Calculated properties

Within ωB97M-V/SMD//B3LYP-D4 with no outer waters, the aqueous conversion of [In(C4H4O6)(OH)(H2O)2] (distorted octahedral, singlet, ligand bound by 1 alcohol OH and 2 carboxyl O, protonated at alcohol O and coordinated alcohol O) to [In(C4H4O6)(OH)(H2O)4] (octahedral, singlet, ligand bound by 1 carboxyl O, protonated at alcohol O ×2) (balanced by liquid water; ligand, in any protonation state: L-tartrate) (remark: not checked against measurements) is found to have a standard Gibbs energy change at 25 °C of 7.0 kJ/mol.

Within HSE06 on r2SCAN geometries, a Ga atom (bonded to 4 O; 3.40 Å from the defect) at an O vacancy (charge 0; the missing O was bonded to 4 In; nearest metals In at 1.7 Å, In at 2.1 Å, In at 2.2 Å, In at 2.4 Å and Ga at 3.4 Å) in amorphous In-Ga-Zn oxide (In:Ga:Zn = 3:1:2) (remark: such values missed their lab check; a learned potential made the glass; includes a lasting rearrangement of the glass; the sign means little, as η is near 1) is found to have a quadrupole coupling C_Q of ⁷¹Ga of 16.1 MHz.

Ni at the Hf position (Ni_Hf) in monoclinic hafnium(IV) oxide (charge -1, spin 1/2, about C1 symmetry, nucleus: O with 3 Hf at 2.09 to 2.20 Å and 1 Ni at 2.16 Å, 2.16 Å from the atom with the most spin) was studied in hybrid DFT (HSE06) (remark: the ground state is unsure), where its isotropic ¹⁷O hyperfine coupling a equals -45.1 MHz, its axial ¹⁷O hyperfine coupling b (A∥ = a + 2b) equals -9.94 MHz, its quadrupole coupling eQVzz/h of ¹⁷O equals -1.53 MHz, its field-gradient asymmetry η equals 0.22, its net spin on the atom (in its Voronoi cell) equals 0.056 electrons and its net s spin on the atom (in its PAW sphere) equals 0.005 electrons.

CH3CHCH2 adsorbed on Si-terminated C54-TiSi2(111) was studied in optB88-vdW//rev-vdW-DF2 (remark: the same calculation in rev-vdW-DF2 missed its lab check on binding energies), where its harmonic free energy of adsorption at 10 Pa (200 °C) equals 0.62 eV, its harmonic free energy of adsorption at 10 Pa (300 °C) equals 0.90 eV and its harmonic free energy of adsorption at 10 Pa (400 °C) equals 1.18 eV.

Within CCSD(T)//ωB97X-D3(BJ), the gas-phase dissociative ionization e⁻ + Al(allyl)Me2 → AlMe2⁺ + allyl + 2 e⁻ (remark: not checked against measurements) is found to have a thermochemical threshold energy at 0 K of 9.13 eV.

Within CCSD(T)//ωB97X-D3(BJ), gaseous Fe(allyl) (name: (allyl)iron) (remark: not checked against measurements; a ground state's spin is unsure) is found to have a vertical ionization energy of 6.86 eV, an adiabatic ionization energy of 6.62 eV, a vertical electron affinity of 0.82 eV and an adiabatic electron affinity of 0.89 eV.

Slip by 1/2[1-11] on (110) in RuGa (Pm-3m) was studied in LDA on r2SCAN geometries (remark: not checked against measurements), where its unstable stacking fault energy (also relaxed sideways) equals 708 mJ/m².

Within hybrid DFT (HSE06), interstitial O in a stack with an a-Al2O3 dielectric and W(110) top and bottom electrodes (3.5 Å into the electrode, measured from interface 1, 8.8×10¹³/cm²) (remark: one site in one model; only its sign was checked against measurements) is found to have a shift of the electron barrier (positive if the effective work function rises) of -0.02 eV.

Within TASK on r2SCAN geometries, GaAs (F-43m) with Zn on 3.7% of the Ga sites (8.1×10²⁰ cm⁻³) (periodic array of neutral dopants, at the undoped r2SCAN lattice, no spin-orbit coupling) (remark: not checked against measurements) is found to have a number of free holes per dopant of 1.

Within HSE06 (partly with r2SCAN force constants) + T-matrix and Boltzmann transport, Fe in an interstitial position (Fe_i) in 2H-aluminium nitride (+2 charge state, excluding phonon scattering by free carriers, isotropic average) (remark: the same calculation in r2SCAN missed its lab check on dopants that give free carriers; the defect's scattering is probably a little low) is found to have a threshold defect concentration (lowering the lattice thermal conductivity at 300 K by 10%) of 8.1e+18 cm⁻³ and a threshold defect concentration (lowering the lattice thermal conductivity at 300 K by 50%) of 9.9e+19 cm⁻³.

Mg-doped polar orthorhombic HfO2 (Pca2₁) with Mg on 3.12% of cation sites and charge-compensating vacancies on 1.56% of O sites ((001) film, εxx = εyy = +1%, single SQS cell (Hf31MgO63), lowest unconstrained switching pathway found, 32 f.u. switched) was studied in DFT (LDA) (remark: not checked against measurements; the path passes a structure below both polar states), where its switching barrier equals 33.2 meV per formula unit.

Within DFT-PBEsol, P at the Al position (P_Al) in zinc-blende aluminium antimonide (uncharged) (remark: its small supercell probably lowers the symmetry; from a small supercell, whose images affect the defect strongly) is found to have an on-site force constant of P (softest direction) of 6.3 eV/Å², an on-site force constant of P (intermediate direction) of 6.6 eV/Å² and an on-site force constant of P (stiffest direction) of 6.6 eV/Å².